| formula | symmetry | theory | spectral reflectance R(λ) at 450 nm [%] | spectral reflectance R(λ) at 550 nm [%] | spectral reflectance R(λ) at 633 nm [%] | spectral reflectance R(λ) at 650 nm [%] |
|---|---|---|---|---|---|---|
| SrAgZn | Pnma | r2SCAN | 70 | 68 | 65 | 65 |
| Mg$_3$RhIn$_2$ | Cmmm, No. 65 | r2SCAN | 65 | 68 | 75 | 76 |
| Y$_2$Ru$_4$Ge$_3$P | P4mm, No. 99 | r2SCAN | 38 | 44 | 44 | 45 |
| BaSrBi4 | Pm | r2SCAN+rVV10 | 54 | 52 | 53 | 53 |
| ScAgAuGa | F-43m, No. 216 | r2SCAN | 47 | 60 | 71 | 72 |
| LaTe$_2$ | P4/nmm, No. 129 | r2SCAN+rVV10 | 33 | 26 | 25 | 24 |
| YScS$_2$ | R-3m, No. 166 | r2SCAN | 34 | 70 | 82 | 83 |
| CaTeSe$_2$ | P4/mmm, No. 123 | r2SCAN+rVV10 | 78 | 95 | 96 | 96 |